Task: estimate the HISS result for a nitrogen antisite on the boron site in zinc-blende boron nitride (net spin 1 μB at charge -1 and 0 μB at charge -2, in a metastable form at charge -1) (remark: such values missed their lab check).
Answer: emission width at 0 K (hole capture at charge -2) 0.62 eV

Q: What does HSE06 + transition-state theory with r²SCAN prefactors give for V_O in a-In-Ga-Zn-O (In:Ga:Zn = 2:3:1) (mean over sites) (remark: a learned potential made the glass; not checked against measurements)?
A: The log10 of the lowest-barrier hop's rate per second (charge +2, the vacancy moves, at 100 °C) is 3.8.

Task: estimate the r2SCAN result for R-3c α-Ga2O3 with 1.56% Ge_Ga (Ge concentration 6.5×10²⁰ cm⁻³) (periodic array of neutral dopants, at the undoped r2SCAN lattice, no spin-orbit coupling) (remark: the same calculation in HSE06 missed its lab check).
Answer: optical effective mass (undoped host with as many electrons in rigid bands) 0.374 m_e and unscreened plasma energy (undoped host with as many electrons in rigid bands) 1.55 eV

Q: What does ωB97M-V/C-PCM//B3LYP-D4 give for the aqueous cleavage of the Si-N bond of Si(NH2)(OH)2-NH2 (a cluster model of silicon nitride) by two HF (3 further explicit waters, etchant at 1 mol/L, its parts already together, associative path) (remark: this method missed its lab check)?
A: The Gibbs energy of the reactant complex relative to the separated reactants (25 °C) is -12.4 kJ/mol, the Gibbs energy of the first transition state relative to the separated reactants (Si-F forms, 25 °C) is 1.5 kJ/mol, the Gibbs energy of the first intermediate relative to the separated reactants (adduct, 25 °C) is -44.9 kJ/mol, the Gibbs energy of the second transition state relative to the separated reactants (2 H transfers, 25 °C) is -33.9 kJ/mol, the Gibbs energy of the second intermediate relative to the separated reactants (adduct, 25 °C) is -79.7 kJ/mol and the Gibbs energy of the third transition state relative to the separated reactants (Si-F forms, 25 °C) is -40.7 kJ/mol.

Task: estimate the TASK on r²SCAN geometries result for Te-doped InAlP2 (P4̅m2), 6.25% Te_P, 1.4×10²¹ cm⁻³ (ordered alloy, periodic array of neutral dopants, at the undoped r2SCAN lattice, no spin-orbit coupling) (remark: the same calculation in HSE06 missed its lab check; the sampled k-points may miss some valleys).
Answer: optical effective mass (undoped host with as many electrons in jellium) 0.455 m_e and unscreened plasma energy (undoped host with as many electrons in jellium) 2.03 eV

Task: estimate the DD-PBE0 on HSE06 geometries result for a cobalt dopant on a zirconium site in baddeleyite (zirconium(IV) oxide) (charge -2, spin 3/2, about C1 symmetry).
Answer: net spin on all the Co atoms 2.75 electrons, net spin on all the O atoms 0.23 electrons and net spin on all the Zr atoms 0.02 electrons

Task: estimate the PBEsol ΔSCF on HSE06 geometries result for an Al atom (bonded to 4 N at 1.80 to 1.91 Å; 1.8 Å from the defect's centre; 1.4 Å into the Al0.25Ga0.75N from the interface at the N face (000-1) of Al0.25Ga0.75N) at an N dangling bond (backed by two Al and one Ga) (charge -1; 1.1 Å into the Al0.25Ga0.75N from the interface at the N face (000-1) of Al0.25Ga0.75N) in a stack of slab of Al0.25Ga0.75N with SiO2-covered polar faces (remark: atoms' shifts narrowly missed their lab check; one small model of the interface; the frozen core made Al's shifts 12% off in test molecules).
Answer: core-level Al 2p binding-energy shift (relative to the same atom without the defect) -1.00 eV, initial-state part of the Al 2p shift (relative to the same atom without the defect) -0.98 eV and final-state (screening) part of the Al 2p shift (relative to the same atom without the defect) -0.02 eV

Task: estimate the r²SCAN + transition-state theory with a kT/h prefactor result for an unsaturated Ga bond with As_2O back-bonds near the interface of Al2O3 on cation-terminated In0.5Ga0.5As(001) (0.5 Å into the In0.5Ga0.5As from interface 1, the upper cation-terminated (001) face of In0.5Ga0.5As against Al2O3, total charge 0, reaction: among the atoms of Ga• + NH3, a step that breaks N-H and forms Ga-H and Al-O) (remark: one path at one site in one model; a more direct path may be much lower; not checked against measurements).
Answer: log10 of the zero-point-corrected forward rate per second (at 125 °C) -4.5 and log10 of the zero-point-corrected forward rate per second (at 400 °C) 2.8

Q: What does PBEsol on rescaled r²SCAN geometries give for cleavage through a sheet of Zr on Cu sites in the (100) plane of Cu (space group Fm-3m) (3.92 Zr per nm² or 1 per 4 primitive cells of the plane, neutral cell, cut between atomic planes 1.79 Å apart) (remark: not checked against measurements)?
A: The change in the rigid work of separation per Zr atom (from the pure crystal's) is 0.03 eV, the peak traction (in rigid separation, estimated at r2SCAN's peak opening) is 23.9 GPa and the relative change in the peak traction (from the pure crystal's, estimated at r2SCAN's peak opening) is -4.2 %.

Q: What does RPBE on rescaled PBEsol geometries give for a freestanding 1.84-nm-thick (11-20)-oriented thin film of cobalt metal (space group P6_3/mmc, No. 194) (15 atomic layers, 300 K, current along [1-100]) (remark: not checked against measurements; a lower magnetic state may have been missed)?
A: The ballistic conductance per width (Fermi level shifted by -0.2 eV) is 19.7 G₀/nm, the ballistic conductance per width (Fermi level shifted by -0.1 eV) is 18.9 G₀/nm, the ballistic conductance per width (Fermi level shifted by +0.1 eV) is 19.0 G₀/nm and the ballistic conductance per width (Fermi level shifted by +0.2 eV) is 19.2 G₀/nm.

Task: estimate the HSE06 ΔSCF result for a Si atom (bonded to 1 N at 1.78 Å and 3 Si at 2.36 to 2.55 Å; 2.5 Å from the defect's centre; 1.5 Å into the Si from the interface) at a Si vacancy (charge -1; spin moment 1 μB; 3.8 Å into the Si from the interface) in a stack of Si3N4 on (001) silicon (remark: atoms' shifts narrowly missed their lab check; one small model of the interface; the mean of any spin-split line; atoms move off their sites; the frozen core made Si's shifts 12% too large in test molecules).
Answer: core-level Si 2p binding-energy shift (relative to the same atom without the defect) 0.53 eV

Task: estimate the RPBE//rev-vdW-DF2 result for Al(C2H5)3 adsorbed on Al-terminated RuAl(100) precovered with 2.5 Me-amd per nm² (1.61 nm² cell, Me-amd: N,N'-dimethylacetamidinate) (remark: the same calculation in rev-vdW-DF2 missed its lab check on clean surfaces; the clean surface's cell may differ in width).
Answer: change in adsorption energy from the clean surface (positive if weaker) 2.21 eV

Q: What does r²SCAN+rVV10 give for monoclinic (P21/c) HfO2 with La on 12.5% of the cation sites and compensating vacancies on 3.12% of the O sites (clamped to the polar phase's (001) plane at -2% biaxial strain, in its own lowest orientation, one quasi-random Hf28La4O62 cell) (remark: not checked against measurements; the polar phase is strongly distorted)?
A: The energy relative to the polar Pca21 film is 14.4 meV per formula unit.

Q: What does HSE06 give for a scandium dopant on a cerium site in cubic ceric oxide (net spin 3 μB at charge +2 and 2 μB at charge +1) (remark: the same atoms are lower as another defect; such values missed their lab check)?
A: The effective phonon energy (charge +2, along the +2/+1 configuration coordinate) is 30 meV, the relaxation energy (charge +1, from the geometry of charge +2) is 1.41 eV, the Huang Rhys factor (charge +1, from the geometry of charge +2) is 40, the effective phonon energy (charge +1, along the +2/+1 configuration coordinate) is 32 meV and the emission width at 0 K (electron capture at charge +2) is 0.53 eV.

Q: What does PBEsol on HSE06 geometries give for Hg on Ga's site in wurtzite GaN (space group P63mc) (charge 0, spin 1/2, about Cs symmetry, nucleus: Ga with 4 N at 1.94 to 1.95 Å, 3.51 Å from the atom with the most spin)?
A: The quadrupole coupling eQVzz/h of ⁶⁹Ga is 1.56 MHz and the net spin on the atom (in its Voronoi cell) is -0.001 electrons.

Q: What does HISS give for a nitrogen dopant on an oxygen site neighboring the oxygen vacancy in monoclinic hafnium(IV) oxide (space group P2_1/c, No. 14) (on the O site with 4 Hf neighbours at a mean 2.20 Å and the O site with 4 Hf neighbours at a mean 2.20 Å, net spin 1 μB at charge 0 and 0 μB at charge -1, in a metastable form at charge 0) (remark: the host also self-traps holes; such values missed their lab check)?
A: The vertical emission energy if radiative (hole capture at charge -1) is 3.60 eV and the vertical photoionization energy (hole release from charge 0) is 5.65 eV.

Task: estimate the r2SCAN result for cadmium diffusion via vacancies in ScAl (space group Pm-3m, No. 221) (on Sc's site, paired with a vacancy of Sc, rich limits set by the pure elements or spontaneous vacancies, ignoring other compounds) (remark: this method missed its lab check; the whole cell distorts, so it may depend on the cell's size; an upper bound; diffusion in real samples may be far faster).
Answer: activation energy of diffusion with equilibrium vacancies (Sc-rich) 2.67 eV and activation energy of diffusion with equilibrium vacancies (Al-rich) 1.68 eV

Task: estimate the rev-vdW-DF2 result for CH3CH2O on the (110) surface of molybdenum precovered with 1.7 C6H6 species per nm² (1.75 nm² cell) (remark: this method missed its lab check on clean surfaces; the clean surface's cell may differ in width).
Answer: change in adsorption energy from the clean surface (positive if weaker) 0.12 eV

Q: What does r²SCAN-D4//ωB97X-D3(BJ) give for the reactant complex (RC) of the protolysis NbI5(g) + H2O2(g) → Nb(OOH)I4(g) + HI(g) (singlet) (remark: not checked against measurements)?
A: The enthalpy at 298 K relative to the separated reactants is -54.3 kJ/mol.

Task: estimate the r²SCAN on HSE06 geometries result for a cadmium dopant on a silicon site in alpha-quartz silicon(IV) oxide (charge +2, spin 2, about C2 symmetry) (remark: a lower, rearranged state exists; the ground state is unsure).
Answer: net spin on all the Cd atoms 0.02 electrons, net spin on all the O atoms 4.05 electrons and net spin on all the Si atoms -0.07 electrons

Task: estimate the B3LYP-D4/C-PCM with no outer waters result for Cu(H2O2)(O2)(H2O)4⁺ (aq) (octahedral, triplet, ligand bound by 1 O and 1 OH, protonated at O and coordinated O; ligand, in any protonation state: peroxide) (remark: a ligand is largely a radical, so the oxidation state is only formal).
Answer: highest harmonic wavenumber 3836 cm-1

Q: What does r2SCAN give for an O atom (bonded to 2 In and 1 Zn; 3.45 Å from the defect) at an O vacancy with one H 4.0 Å away (charge -1; as H on metal; the missing O was bonded to 2 In and 2 Zn; the metals nearest to the vacant site are In at 1.3 Å, In at 1.7 Å, In at 2.8 Å, Zn at 3.8 Å and Ga at 3.8 Å) in a-In–Ga–Zn–O with cation ratio In:Ga:Zn = 3:1:2 (remark: such values missed their lab check; a learned potential made the glass; metals trap two of the electrons, and in HSE06 such forms are almost never as stable as charge +1)?
A: The quadrupole coupling C_Q of ¹⁷O is 2.79 MHz and the field-gradient asymmetry η is 0.51.

Q: What does RPBE give for an isolated Ga adatom on the bare TiN(100) surface (remark: the same calculation in r2SCAN+rVV10 missed its lab check on metal adatoms; the program warned about an electronic state)?
A: The adsorption energy from the free atom (negative if bound) is -1.529 eV.

Q: What does r²SCAN+rVV10 give for an N atom (bonded to 2 C and Si) of intact adsorbed SiMe2(NMe2)2 on bare In0.5Ga0.5As(110) (coverage 0.69 per nm²) (remark: the alloy is an ordered stand-in)?
A: The bond length N-C is 1.45 Å, the bond length N-Si is 1.71 Å and the height above the adsorbate-free surface's top heavy atom is 3.1 Å.

Task: estimate the r2SCAN result for an O atom (bonded to 4 Zn; 3.48 Å from the defect) at interstitial H (charge +1; as a hydroxyl; nearest metals Zn at 2.2 Å, Zn at 2.5 Å, In at 2.7 Å, In at 2.8 Å and Zn at 2.8 Å) in amorphous InZnO_x (In/Zn = 1/3) (remark: such values missed their lab check; a learned potential made the glass).
Answer: quadrupole coupling C_Q of ¹⁷O 1.28 MHz and field-gradient asymmetry η 0.57

Q: What does transition-state theory on RPBE with rev-vdW-DF2's prefactor give for a single Ga atom adsorbed on the pristine β-Mo2N(001) surface (remark: the same calculation in r2SCAN+rVV10 missed its lab check on barriers)?
A: The rate per path of hopping in the easiest direction (25 °C) is 36 s⁻¹, the rate per path of hopping in the easiest direction (100 °C) is 6300 s⁻¹, the rate per path of hopping in the easiest direction (250 °C) is 2.3e+06 s⁻¹ and the rate per path of hopping in the easiest direction (400 °C) is 6.1e+07 s⁻¹.

Q: What does harmonic transition-state theory on RPBE//rev-vdW-DF2 give for the reaction Rh(cod)(Cp)* → Rh(Cp)* + cod* on Rh(211) precovered with 7.3 CO per nm² (1.78 nm² cell, cod: 1,5-cyclooctadiene) (remark: an adsorbate's ring lies on the surface, and has nearly left its metal; the barrier may be far too high, as the path may not begin at the reactant's lowest pose; DFT didn't follow the whole path; may be too fast, as any rise to the separated fragments isn't counted; the reactant is unbound in this method, so this means little)?
A: The log10 of the forward rate constant in s⁻¹ (200 °C) is -3.7, the log10 of the forward rate constant in s⁻¹ (300 °C) is -0.8 and the log10 of the forward rate constant in s⁻¹ (400 °C) is 1.3.

Task: estimate the r²SCAN+rVV10 result for polar orthorhombic (Pca21) Hf0.5Zr0.5O2 with Y on 12.5% of the cation sites and F on 6.25% of the anion sites (stress-free, one quasi-random Hf14Zr14Y4O60F4 cell, uniform polarization reversal through the tetragonal structure) (remark: this method missed its lab check; the tetragonal structure is distorted; real films switch at far lower fields).
Answer: intrinsic coercive field from the path's steepest slope (forward) 11.3 MV/cm and intrinsic coercive field from the path's steepest slope (backward) 11.4 MV/cm

Task: estimate the rev-vdW-DF2 result for the band of the C-H stretch of CH2 bonded to C and N (the 4th highest in wavenumber of 4 such; one mode per cell) at the reacting site after the step Si-H* + Hf(NEt2)4 → Si-Hf(NEt2)3* + HNEt2 on Si(100)-(2×1):H with one H bonded to each Si of every dimer (1.2 nm² cell) (remark: not checked against measurements; the product may have lower forms).
Answer: infrared intensity (per cell, field normal to the surface) 3.0 km/mol

Task: estimate the HSE06 on r²SCAN geometries result for an O atom (bonded to 3 In; 3.20 Å from the defect) at interstitial H (charge +1; as a hydroxyl; nearest metals In at 2.5 Å, In at 2.5 Å, In at 2.6 Å, In at 3.1 Å and Ga at 3.3 Å) in amorphous In-Ga-Zn oxide (In:Ga:Zn = 3:2:1) (remark: such values missed their lab check; a learned potential made the glass; the sign means little, as η is near 1).
Answer: quadrupole coupling C_Q of ¹⁷O 4.58 MHz

Task: estimate the PBE0-D3(BJ)//ωB97X-D3(BJ) result for the gas-phase dissociation Mo(acac)3 → Mo(acac)2 + acac (acac: acetylacetonato) (remark: not checked against measurements).
Answer: bond dissociation energy at 0 K 3.96 eV

Q: What does RPBE at r²SCAN's lattice give for a substitutional germanium impurity neighboring a substitutional oxygen impurity in carbon (space group Fd-3m, No. 227) (charge -2, Cs symmetry)?
A: The bond length O-C (at the defect) is 1.268 Å.